DFT results

In the lab, CuInS2 (chalcopyrite, I-42d) shows an electron affinity of 4.04 eV. HSE03+SOC gives the (100) surface of CuInS2 [Pnma] (12.8 Å film) an electron affinity of 4.70 eV.